Q: What does r2SCAN give for the 119Sn Mössbauer spectrum of U2Ru2Sn (space group P4/mbm)?
A: The Sn isomer shift δ (vs. CaSnO3 or SnO2) is 1.79 mm/s, the electric quadrupole splitting at the tin nucleus is -0.81 mm/s, the principal component of the electric field gradient at the tin site is 9.79 ×10²¹ V/m² and the EFG asymmetry parameter η at the Sn site is 0.00.

Q: What does r2SCAN give for the 119Sn Mössbauer spectrum of Mg8AuSn2 (space group Immm)?
A: The Sn isomer shift δ (vs. CaSnO3 or SnO2) is 1.96 mm/s, the electric quadrupole splitting at the tin nucleus is 0.16 mm/s, the principal component of the electric field gradient at the tin site is -1.79 ×10²¹ V/m² and the EFG asymmetry parameter η at the Sn site is 0.65.